DFT results

[RPBE//r2SCAN+rVV10] amorphous Si3N4 substrate covered with NH2 at 4.3 per nm² and NH at 4.3 per nm², etch step (*N)2(*NH)Si(NH2) + HF(g) + H2O(g) → (*N)2SiF(NH2)···*NH2 + H2O(g) (HF adding across the Si-N back bond (to *NH), with H2O as the proton's relay), at the Si starting from N at 1.71, 1.71, 1.81 and 1.85 Å, 1.16 nm² surface cell (remark: not checked against measurements; one patch of a glass that a learned potential made; one site of one small amorphous model; the surface is metastable, as it has a lower form): energy change on co-adsorbing the two unreacted molecules (negative means bound) = -1.02 eV
[rev-vdW-DF2//r2SCAN+rVV10] amorphous SiO2 with 2.1 OSiMe3 and 2.1 OH per nm², etch step (*O)3Si(OH) + HF(g) + HF(g) → (*O)2SiF(OH) + *OH + HF(g) (HF breaking the Si-O back bond, with a second HF as the proton's relay), at the Si that starts bonded to O at 1.60, O at 1.61, O at 1.62 and O at 1.65 Å, whose 1.60 Å bond breaks, 1.45 nm² cell (remark: not checked against measurements; one patch of a glass that a learned potential made; one site of one small amorphous model): energy change on co-adsorbing the two unreacted molecules (negative means bound) = -1.04 eV, ΔE_rxn with reactants and products at infinite separation = 0.52 eV, ΔE_r for the most favorable site identified (isolated reactants → isolated products) = -0.94 eV, reaction energy before product desorption (relative to isolated reactants) = 0.09 eV